Calculated properties

Calculations on gaseous PtO(OH) (name: hydroxooxoplatinum) with ωB97X-D3(BJ) yield a shortest Pt–O bond length (central atom to ligand) of 1.705 Å, a maximum Pt–O distance (central atom to ligand) of 1.847 Å and a θ(O–Pt–O) of 160 degrees.